Simulation summary

| Formula | System | Functional | Remark | O 1s binding energy minus that of O bonded to N in gaseous Co(CO)3(NO) [eV] |
|---|---|---|---|---|
| clean Si(100)-p(2×2) with buckled dimers | O atom (bonded to N, and to Si of the surface) of intact adsorbed Co(CO)3(NO), coverage 0.85 per nm² | PBEsol ΔSCF on r²SCAN+rVV10 geometries | not checked against measurements; less sure, as electrons probably drifted into a level that the hole pulls down | -3.96 |